First-principles data

[r2SCAN+rVV10] YAlCO (space group R-3m, #166): total magnetic moment per atom = 0.0 μB/atom